First-principles data

KNaC2N2 (Pmc21) / HISS / theoretical band gap: 7.88 eV
MgMn3AuSn (R3m) / r2SCAN (remark: not the ground state; doubtful: a missing or small moment may come from starting with too little spin, or none) / energy of formation: 0.49 eV/atom
MgPd5 (Cmmm), -1.2% biaxial strain in the (001) plane / AM05 / density of states within about 0.2 eV of the Fermi level: 1.000 states/eV per atom / energy relative to the unstrained cell: 1.948 meV/atom / mean in-plane stress, positive in tension: -2.073 GPa
LaMn2Ge2 (lanthanum manganese germanide) (Fmmm) / HSE06 / net moment: 1.66 μB/atom; vs experiment: LaMn2Ge2 (I4/mmm): saturation moment per atom = 0.62 μB (single crystal, 0 K, magnetization)